With r2SCAN meta-GGA, we obtain for a neutral Rh-on-Y antisite in Y2RhGa6 in P-3 (27-atom cell) a density of states within about 0.4 eV of the Fermi energy of 0.437 states/eV per atom.
With HSE06+D3(BJ), we obtain for Sb substituting for Se (site 1 of 9) in Hf5Se9Te in P3m1 (1 in 27) a density of states within about 0.4 eV of the Fermi energy of 0.129 states/eV per atom.
With DFT (PBEsol), we obtain for Ca1 Li2 S6 Y3 in C2/m, no. 12 a density of states within about 0.4 eV of the Fermi energy of 0.216 states/eV per atom, an arithmetic mean of the Voigt and Reuss shear moduli of 40.21 GPa, an aggregate Young's modulus Y (VRH) of 99.07 GPa, a max. Γ phonon freq. (computed cell) of 301.5 cm-1, a mixing energy relative to CaYS₂ and LiYS₂ in the R3̄m structure of -4.088 meV/atom and a Poisson's ratio (Voigt–Reuss–Hill average) of 0.232.
With DFT (PBEsol), we obtain for a neutral Zn-site vacancy (VZn) in Pd1 Y3 Zn2 in P4/mmm, no. 123 (24-atom supercell) a density of states within about 0.4 eV of the Fermi energy of 0.767 states/eV per atom.